DFT results

compound & symmetry & system & functional & remark & result \\
\hline
MnCo & Pmma & - & MACE-MPA-0 (machine-learned potential) & - & volume 11 Å³/atom \\
Al$_4$IrNiRu$_2$ & R$\bar{3}$m & neutral missing Ir atom, 32-atom supercell, referenced to the pure elements & DFT (PBEsol) & - & formation energy 2.6 eV \\
Cd4ZnSeTe4 & Cm & - & MS2 & - & computed widest gap near the Fermi level 0.887 eV; computed gap between filled and empty levels 0.887 eV \\
GeBi$_{2}$S$_{2}$Te$_{2}$ & R3m & freestanding sheet, 1-layer slab & DFT-LDA & doubtful & ionization energy 4.9 eV \\
BaZn2InSn & P4/nmm & (100) surface, 4.6 Å film & r2SCAN meta-GGA & - & work function 3.5 eV \\
ErSeO$_{3}$Cl & Pnma & - & SevenNet-l3i5 (machine-learned potential) & - & formation energy -2.1 eV/atom \\
Ni$_{5}$Co$_{6}$ & C2/m & - & HSE06 hybrid DFT & - & computed band gap 0.0 eV \\
NbCoTe$_{2}$ & Cmce & freestanding sheet, 1-layer slab & PBEsol+DMFT & - & largest lasting moment of a d shell in the paramagnet 0.329 μB; largest instantaneous moment of a d shell 1.738 μB; mass enhancement of the quasiparticles 1.409 \\